DFT results

3-atom indium cluster on an unsupported MoS2 monolayer with one out of 16 upper-layer S atoms missing, lowest form found, unreacted with the surface; PBEsol (remark: the same calculation in r2SCAN+rVV10 missed its lab check; a much lower form may have been missed; the flat form isn't level); binding energy per atom relative to free atoms (positive = bound): 2.42 eV